P63/mmc Ti(10-11) on Fm-3m Ir(110) by r²SCAN+rVV10 -> work of separation 6.78 J m-2, minimum atom–atom distance between film and substrate 2.38 angstrom, junction contact potential -1.03 eV
orthorhombic InOF(011)/cubic CdTe(110) interface by r²SCAN+rVV10 -> work of separation 0.55 J m-2, minimum atom–atom distance between film and substrate 2.20 angstrom, interfacial dipole energy 0.12 eV
film of Ru(0001) on β-gallia-type Al$_{2}$O$_{3}$(100) by r²SCAN+rVV10 (remark: this method failed a lab check: a work of adhesion's change between two substrates) -> work of separation 0.73 J m-2, adhesion energy W$_{ad}$ (capped at twice the metal's surface energy) 0.73 J m-2, contact angle 141 degrees
tetragonal CuMnAs(001)/cubic LaAlO$_{3}$(100) interface by r²SCAN+rVV10 (remark: this method failed a lab check: work of separation) -> work of separation 2.01 J m-2
Pm-3n Nb3Au(100) on P21/c La2SiO5(100) by r²SCAN+rVV10 (remark: this method failed a lab check: work of separation) -> work of separation 1.96 J m-2
cubic ZrO$_{2}$(110)/cubic Mg$_{2}$Ge(110) interface by r²SCAN+rVV10 -> work of separation 1.61 J m-2, minimum atom–atom distance between film and substrate 1.92 angstrom, interfacial dipole energy -1.69 eV
film of Cu(111) on Al-ended Nb$_{2}$AlC(0001) by r²SCAN+rVV10 (remark: this method failed its lab check) -> work of separation 3.51 J m-2, adhesion energy W$_{ad}$ (capped at twice the metal's surface energy) 3.51 J m-2, contact angle 27 degrees
P2/c ScTaO4(010) on Ibam SiSe2(110) by r²SCAN+rVV10 -> work of separation 0.21 J m-2, minimum atom–atom distance between film and substrate 2.87 angstrom, interfacial dipole energy 0.68 eV